Rh atom inserted into amorphous NbN, starting positions at the largest voids, after relaxation, mean over sites | PBEsol on r²SCAN geometries (remark: the same calculation in r2SCAN missed its lab check; a learned potential made the glass; the glass settled further at some sites; single hops understate the barrier to diffusion) | barrier of the easiest single hop 1.70 eV | solution energy at the easiest hop's saddle (against bulk Rh) 1.79 eV
Al atom inserted into amorphous Ta$_4$N, starting positions at the largest voids, after relaxation, mean over sites | RPBE on r²SCAN geometries (remark: the same calculation in r2SCAN missed its lab check; a learned potential made the glass; single hops understate the barrier to diffusion) | barrier of the easiest single hop 1.98 eV | solution energy at the easiest hop's saddle (against bulk Al) 1.65 eV
Rh atom inserted into amorphous Ta$_{50}$N$_{32}$O$_{18}$, starting positions at the largest voids, after relaxation, mean over sites | RPBE on r²SCAN geometries (remark: the same calculation in r2SCAN missed its lab check; a learned potential made the glass; the glass settled further at some sites; other atoms move most in some hops; single hops understate the barrier to diffusion) | barrier of the easiest single hop 1.77 eV | solution energy at the easiest hop's saddle (against bulk Rh) 1.84 eV
Pt atom inserted into amorphous Ta$_4$N$_5$, starting positions at the largest voids, after relaxation, mean over sites | r2SCAN (remark: this method missed its lab check; a learned potential made the glass; other atoms move most in some hops; some hops end in hardly any well; single hops understate the barrier to diffusion) | barrier of the easiest single hop 1.72 eV | solution energy at the easiest hop's saddle (against bulk Pt) 1.81 eV
an extra Rh atom in amorphous Pd80Si20, relaxed from the largest voids, mean over sites | RPBE on r²SCAN geometries (remark: the same calculation in r2SCAN missed its lab check; a learned potential made the glass; single hops understate the barrier to diffusion) | barrier of the easiest single hop 0.85 eV
Si atom inserted into amorphous W$_2$C, starting positions at the largest voids, after relaxation, mean over sites | r2SCAN (remark: this method missed its lab check; a learned potential made the glass; the glass settled further at some sites; other atoms move most in some hops; single hops understate the barrier to diffusion) | barrier of the easiest single hop 1.83 eV | solution energy at the easiest hop's saddle (against bulk Si) 2.16 eV
an extra Ti atom in amorphous WSi2, relaxed from the largest voids, mean over sites | r2SCAN (remark: this method missed its lab check; a learned potential made the glass; single hops understate the barrier to diffusion) | barrier of the easiest single hop 1.30 eV | solution energy at the easiest hop's saddle (against bulk Ti) 0.08 eV
Hf atom inserted into amorphous TaN, starting positions at the largest voids, after relaxation, mean over sites | RPBE on r²SCAN geometries (remark: the same calculation in r2SCAN missed its lab check; a learned potential made the glass; single hops understate the barrier to diffusion) | barrier of the easiest single hop 2.01 eV | solution energy at the easiest hop's saddle (against bulk Hf) 1.47 eV
Zr atom inserted into amorphous Ti$_{37}$Al$_{27}$C$_{36}$, starting positions at the largest voids, after relaxation, mean over sites | PBEsol on r²SCAN geometries (remark: the same calculation in r2SCAN missed its lab check; a learned potential made the glass; the glass settled further at some sites; single hops understate the barrier to diffusion) | barrier of the easiest single hop 1.43 eV | solution energy at the easiest hop's saddle (against bulk Zr) 0.50 eV
an extra Ir atom in amorphous TaN, relaxed from the largest voids, mean over sites | RPBE on r²SCAN geometries (remark: the same calculation in r2SCAN missed its lab check; a learned potential made the glass; other atoms move most in some hops; the glass settled further at some sites; single hops understate the barrier to diffusion) | barrier of the easiest single hop 1.63 eV | solution energy at the easiest hop's saddle (against bulk Ir) 2.40 eV
Ir atom inserted into amorphous NbN, starting positions at the largest voids, after relaxation, mean over sites | PBEsol on r²SCAN geometries (remark: the same calculation in r2SCAN missed its lab check; a learned potential made the glass; other atoms move most in some hops; the glass settled further at some sites; single hops understate the barrier to diffusion) | barrier of the easiest single hop 1.90 eV | solution energy at the easiest hop's saddle (against bulk Ir) 2.48 eV
Ru atom inserted into amorphous WN, starting positions at the largest voids, after relaxation, mean over sites | PBEsol on r²SCAN geometries (remark: the same calculation in r2SCAN missed its lab check; a learned potential made the glass; single hops understate the barrier to diffusion) | barrier of the easiest single hop 1.53 eV | solution energy at the easiest hop's saddle (against bulk Ru) 2.02 eV
Cu atom inserted into amorphous Ti$_{38}$B$_{25}$N$_{37}$, starting positions at the largest voids, after relaxation, mean over sites | RPBE on r²SCAN geometries (remark: the same calculation in r2SCAN missed its lab check; a learned potential made the glass; the glass settled further at some sites; single hops understate the barrier to diffusion) | barrier of the easiest single hop 0.94 eV | solution energy at the easiest hop's saddle (against bulk Cu) 2.01 eV
Si atom inserted into amorphous Ta$_4$N$_5$, starting positions at the largest voids, after relaxation, mean over sites | r2SCAN (remark: this method missed its lab check; a learned potential made the glass; the glass settled further at some sites; single hops understate the barrier to diffusion) | barrier of the easiest single hop 1.17 eV | solution energy at the easiest hop's saddle (against bulk Si) 1.72 eV
an extra W atom in amorphous Pd80Si20, relaxed from the largest voids, mean over sites | PBEsol on r²SCAN geometries (remark: the same calculation in r2SCAN missed its lab check; a learned potential made the glass; single hops understate the barrier to diffusion) | barrier of the easiest single hop 1.07 eV
Cu atom inserted into amorphous W$_2$N, starting positions at the largest voids, after relaxation, mean over sites | RPBE on r²SCAN geometries (remark: the same calculation in r2SCAN missed its lab check; a learned potential made the glass; other atoms move most in some hops; the glass settled further at some sites; a lower path may be missing; single hops understate the barrier to diffusion) | barrier of the easiest single hop 0.91 eV | solution energy at the easiest hop's saddle (against bulk Cu) 1.89 eV
Ag atom inserted into amorphous TaB$_2$, starting positions at the largest voids, after relaxation, mean over sites | RPBE on r²SCAN geometries (remark: the same calculation in r2SCAN missed its lab check; a learned potential made the glass; other atoms move most in some hops; single hops understate the barrier to diffusion) | barrier of the easiest single hop 2.10 eV | solution energy at the easiest hop's saddle (against bulk Ag) 4.90 eV
B atom inserted into amorphous W$_2$N, starting positions at the largest voids, after relaxation, mean over sites | RPBE on r²SCAN geometries (remark: the same calculation in r2SCAN missed its lab check; a learned potential made the glass; the glass settled further at some sites; other atoms move most in some hops; some hops don't start from their lowest state; a lower path may be missing; single hops understate the barrier to diffusion) | barrier of the easiest single hop 1.07 eV | solution energy at the easiest hop's saddle (against bulk B) 1.36 eV
Cu atom inserted into amorphous W$_{64}$B$_{20}$N$_{16}$, starting positions at the largest voids, after relaxation, mean over sites | r2SCAN (remark: this method missed its lab check; a learned potential made the glass; single hops understate the barrier to diffusion) | barrier of the easiest single hop 1.68 eV | solution energy at the easiest hop's saddle (against bulk Cu) 2.57 eV
Ir atom inserted into amorphous Ta$_{50}$N$_{32}$O$_{18}$, starting positions at the largest voids, after relaxation, mean over sites | RPBE on r²SCAN geometries (remark: the same calculation in r2SCAN missed its lab check; a learned potential made the glass; the glass settled further at some sites; single hops understate the barrier to diffusion) | barrier of the easiest single hop 1.59 eV | solution energy at the easiest hop's saddle (against bulk Ir) 2.66 eV
Al atom inserted into amorphous Ni$_{50}$Ta$_{50}$, starting positions at the largest voids, after relaxation, mean over sites | r2SCAN (remark: this method missed its lab check; a learned potential made the glass; single hops understate the barrier to diffusion) | barrier of the easiest single hop 1.13 eV
Cu atom inserted into amorphous Zr$_{61}$Ni$_{39}$, starting positions at the largest voids, after relaxation, mean over sites | r2SCAN (remark: this method missed its lab check; a learned potential made the glass; some hops end in hardly any well; single hops understate the barrier to diffusion) | barrier of the easiest single hop 0.54 eV
Ir atom inserted into amorphous W$_2$N, starting positions at the largest voids, after relaxation, mean over sites | RPBE on r²SCAN geometries (remark: the same calculation in r2SCAN missed its lab check; a learned potential made the glass; the glass settled further at some sites; single hops understate the barrier to diffusion) | barrier of the easiest single hop 1.66 eV | solution energy at the easiest hop's saddle (against bulk Ir) 1.99 eV
Pt atom inserted into amorphous Ti$_{37}$Al$_{27}$C$_{36}$, starting positions at the largest voids, after relaxation, mean over sites | PBEsol on r²SCAN geometries (remark: the same calculation in r2SCAN missed its lab check; a learned potential made the glass; single hops understate the barrier to diffusion) | barrier of the easiest single hop 0.79 eV | solution energy at the easiest hop's saddle (against bulk Pt) -0.77 eV
an extra Ta atom in amorphous Ta50Si20N30, relaxed from the largest voids, mean over sites | r2SCAN (remark: this method missed its lab check; a learned potential made the glass; other atoms move most in some hops; some hops don't start from their lowest state; single hops understate the barrier to diffusion) | barrier of the easiest single hop 1.85 eV | solution energy at the easiest hop's saddle (against bulk Ta) 1.89 eV
an extra Si atom in amorphous Ta4N, relaxed from the largest voids, mean over sites | PBEsol on r²SCAN geometries (remark: the same calculation in r2SCAN missed its lab check; a learned potential made the glass; single hops understate the barrier to diffusion) | barrier of the easiest single hop 2.12 eV | solution energy at the easiest hop's saddle (against bulk Si) 0.61 eV
Al atom inserted into amorphous Ta$_{50}$N$_{32}$O$_{18}$, starting positions at the largest voids, after relaxation, mean over sites | r2SCAN (remark: this method missed its lab check; a learned potential made the glass; the glass settled further at some sites; single hops understate the barrier to diffusion) | barrier of the easiest single hop 1.00 eV | solution energy at the easiest hop's saddle (against bulk Al) 0.79 eV
Na atom inserted into amorphous Ru$_{50}$Ta$_{50}$, starting positions at the largest voids, after relaxation, mean over sites | PBEsol on r²SCAN geometries (remark: the same calculation in r2SCAN missed its lab check; a learned potential made the glass; single hops understate the barrier to diffusion) | barrier of the easiest single hop 1.66 eV
Nb atom inserted into amorphous TiN, starting positions at the largest voids, after relaxation, mean over sites | PBEsol on r²SCAN geometries (remark: the same calculation in r2SCAN missed its lab check; a learned potential made the glass; other atoms move most in some hops; some hops don't start from their lowest state; the glass settled further at some sites; single hops understate the barrier to diffusion) | barrier of the easiest single hop 1.85 eV | solution energy at the easiest hop's saddle (against bulk Nb) 1.28 eV
an extra Cu atom in amorphous TaB2, relaxed from the largest voids, mean over sites | RPBE on r²SCAN geometries (remark: the same calculation in r2SCAN missed its lab check; a learned potential made the glass; other atoms move most in some hops; single hops understate the barrier to diffusion) | barrier of the easiest single hop 1.68 eV | solution energy at the easiest hop's saddle (against bulk Cu) 2.33 eV
Mo atom inserted into amorphous Ru$_{37}$Ta$_{37}$N$_{26}$, starting positions at the largest voids, after relaxation, mean over sites | PBEsol on r²SCAN geometries (remark: the same calculation in r2SCAN missed its lab check; a learned potential made the glass; single hops understate the barrier to diffusion) | barrier of the easiest single hop 1.49 eV | solution energy at the easiest hop's saddle (against bulk Mo) 2.35 eV
an extra Ta atom in amorphous Ti42C17N41, relaxed from the largest voids, mean over sites | RPBE on r²SCAN geometries (remark: the same calculation in r2SCAN missed its lab check; a learned potential made the glass; some hops don't start from their lowest state; single hops understate the barrier to diffusion) | barrier of the easiest single hop 1.10 eV | solution energy at the easiest hop's saddle (against bulk Ta) 1.02 eV